First-principles data

Calculations on a film, in (100) orientation, of InBiS$_2$ (~12 Å thick, indexed on the ordered crystal's axes) with OFR2 yield a DOS within ~0.2 eV of E$_F$ of 0.112 states/eV per atom.